First-principles data

- Zr at an W site in a-W64B20N16, sample mean, one value per site: r2SCAN (remark: not checked against measurements; a learned potential made the glass; some hops differ from the host atom's; sites were chosen for an easy hop of the host's atom) solute–vacancy binding energy for an adjacent W vacancy (positive = attraction) 0.72 eV
- Zr at an W site in a-W39Si23N38, sample mean, one value per site: RPBE on r²SCAN geometries (remark: not checked against measurements; a learned potential made the glass; some hops don't start from their lowest state; sites were chosen for an easy hop of the host's atom) solute–vacancy binding energy for an adjacent W vacancy (positive = attraction) -0.05 eV, barrier to jump into a neighbouring W vacancy 0.79 eV, difference in vacancy-mediated diffusion activation energy from W self-diffusion, taken as barrier difference less vacancy binding energy -0.45 eV
- Au at an W site in a-W39Si23N38, sample mean, one value per site: RPBE on r²SCAN geometries (remark: not checked against measurements; a learned potential made the glass; only 1 site gave a value; sites were chosen for an easy hop of the host's atom) solute–vacancy binding energy for an adjacent W vacancy (positive = attraction) 1.34 eV, difference in vacancy-mediated diffusion activation energy from W self-diffusion, taken as barrier difference less vacancy binding energy -1.53 eV
- Na on W's site in amorphous W36Si14N50, mean over sites: PBEsol on r²SCAN geometries (remark: not checked against measurements; a learned potential made the glass; only 1 site gave a value; sites were chosen for an easy hop of the host's atom) solute–vacancy binding energy for an adjacent W vacancy (positive = attraction) 0.60 eV, difference in vacancy-mediated diffusion activation energy from W self-diffusion, taken as barrier difference less vacancy binding energy -1.05 eV
- Ge at an W site in a-W64B20N16, sample mean, one value per site: r2SCAN (remark: not checked against measurements; a learned potential made the glass; only 2 sites gave a value; sites were chosen for an easy hop of the host's atom) solute–vacancy binding energy for an adjacent W vacancy (positive = attraction) 0.31 eV, barrier to jump into a neighbouring W vacancy 0.32 eV, difference in vacancy-mediated diffusion activation energy from W self-diffusion, taken as barrier difference less vacancy binding energy -0.88 eV
- Ga at an W site in a-W4N, sample mean, one value per site: PBEsol on r²SCAN geometries (remark: not checked against measurements; a learned potential made the glass; sites were chosen for an easy hop of the host's atom) solute–vacancy binding energy for an adjacent W vacancy (positive = attraction) 0.25 eV
- Pd at an W site in a-W50Si20N30, sample mean, one value per site: PBEsol on r²SCAN geometries (remark: not checked against measurements; a learned potential made the glass; only 1 site gave a value; sites were chosen for an easy hop of the host's atom) solute–vacancy binding energy for an adjacent W vacancy (positive = attraction) 0.36 eV, difference in vacancy-mediated diffusion activation energy from W self-diffusion, taken as barrier difference less vacancy binding energy -1.36 eV